DFT results

[rev-vdW-DF2//r²SCAN+rVV10] clean TiN (100) facet, reaction [C2H6N]* + Mo(PhEt)2 → [C2H6N]Mo(PhEt)* + PhEt (Mo(PhEt)2 = bis(ethylbenzene)molybdenum) at a full inhibitor layer of bis(dimethylamino)dimethylsilane (bound by SiMe2(NMe2)2 → SiC4H12N* + C2H6N*; 1.1 per nm²), less one molecule per cell,, 1.78 nm² cell (remark: not checked against measurements; a structure isn't fully relaxed; the separated products may be too high): reaction energy between isolated reactants and isolated products = -0.55 eV
[binary-encounter-Bethe (BEB) theory on Hartree-Fock orbitals with an ωB97M-V threshold] gaseous Ta(NtBu)(NH2), name: amido(tert-butylimido)tantalum (remark: not checked against measurements; Hartree-Fock's electronic state may differ from DFT's): total electron ionization cross section at 50 eV = 20.1 Å², total electron ionization cross section at 70 eV = 20.9 Å², total electron ionization cross section at 100 eV = 20.2 Å², total electron ionization cross section at 200 eV = 15.8 Å², total electron ionization cross section at 500 eV = 9.24 Å², total electron ionization cross section at 1000 eV = 5.59 Å²
[rev-vdW-DF2] one Hf atom replacing one Si atom 4.1 Å under the Si-terminated (10-12) face of NbSi₂: vertical offset of Hf above the highest atoms of the clean substrate = -4.01 Å, off-site relaxation distance of hafnium = 0.16 Å, Hf–Si NN distance = 2.71 Å, Hf–Nb NN distance = 2.79 Å, partial charge on Hf from Bader analysis = 1.06 e, largest shift in a host atom's position = 0.32 Å
[PBE0-D3(BJ)//ωB97X-D3(BJ)] the gas-phase dissociative electron attachment e⁻ + SnHEt → SnH + C2H5⁻ (remark: not checked against measurements): thermochemical threshold at 0 K = 2.43 eV
[HSE06-D3(BJ)//r²SCAN+rVV10 with a CCSD(T) cluster correction] α-cristobalite SiO₂ cut along the (101) plane and hydroxylated to 4.9 Q³ Si–OH groups per nm², etch step (*O)3Sn(OH) + HF(g) + H2O(g) → (*O)3SnF + H2O(g) + H2O(g) (HF replacing OH, with H2O as the proton's relay; Sn in place of the reacting Si atom), 1.63 nm² cell (remark: r2SCAN+rVV10 missed its lab check on barriers; a barrierless path may exist; a higher saddle may lie on the way; the saddle covers only a later part of the step): ETS (relative to separated reactants) = -1.23 eV
[HSE06 on r²SCAN geometries] amorphous In-Ga-Zn oxide (In:Ga:Zn = 10:1:1), O atom (bonded to 4 In; 3.33 Å from the defect) at an O vacancy (charge +2; the missing O was bonded to 3 In; nearest metals In at 2.1 Å, In at 2.3 Å, In at 2.5 Å, In at 2.9 Å and In at 3.4 Å) (remark: such values missed their lab check; a learned potential made the glass): ¹⁷O quadrupole coupling C_Q (eQV_zz/h) = 3.34 MHz
[r²SCAN+rVV10] an O vacancy near the interface of amorphous Al2O3 on amorphous InGaZn4O7, 6.7 Å into the amorphous InGaZn4O7 from interface 2, total charge 0, reaction: the O vacancy + H2 → 2 H on its cations (remark: one path at one site in one model; not checked against measurements): forward energy barrier = 0.76 eV
[optB88-vdW//rev-vdW-DF2] Si-terminated hexagonal MoSi₂(10-11) with adsorbed MoI₃ (remark: the same calculation in rev-vdW-DF2 missed its lab check; the surface itself rearranges; some starts fell apart, so it may be short-lived): E_ads (negative if bound) = -4.34 eV, reaction energy of formation from solid molybdenum, gaseous HI and gaseous H₂ = -3.75 eV
[r²SCAN] beta-Si₃N₄, substitutional Ti impurity at the Si site, neutral: titanium–nitrogen distance for the 3 closest nitrogen neighbors = 1.88 Å, Ti–N stretching force constant for the 3 nearest N neighbors = 17.2 eV/Å², Ti–N distance (4th nearest N atom) = 1.89 Å, Ti–N stretching force constant for the 4th nearest N atom = 16.3 eV/Å²
[transition-state theory on ωB97M-V//r²SCAN+rVV10] hydroxylated monoclinic ZrO₂ (-111) surface with a bridging OH density of 4.5 nm⁻², reaction [C5H13O2Si]* + Ru(tmm)(CO)3 → [C5H13O2Si]Ru(tmm)(CO)2* + CO (Ru(tmm)(CO)3 = tricarbonyl(trimethylenemethane)ruthenium) at a full inhibitor layer of trimethoxy(propyl)silane (bound by Si(nPr)(OMe)3 + H* → SiC5H13O2* + CH4O; 2.3 per nm²), less one molecule per cell,, 1.33 nm² cell, gas at 10 Pa (remark: not checked against measurements; from a constrained structure, not a true saddle; with estimated vibrations): decadic logarithm of the rate coefficient in s⁻¹ for reaction out of the adsorbed state at 250 °C = -20.9
[r²SCAN+rVV10] ZnTe in F-43m, P on Te's site: Bader charge on P for defect charge state q = -1 = -0.89 e
[HSE] lutetium-doped HfO₂ in the polar Pca2_1 phase, Lu on 18.8% of cation sites with compensating V_O on 4.69% of O sites, stress-free, one quasi-random Hf26Lu6O61 cell (remark: not checked against measurements; the polar phase is strongly distorted; a more distorted form of the stress-free polar phase is lower): cell length a = 5.213 Å, b-axis length = 5.084 Å, unit-cell dimension along the c axis = 5.132 Å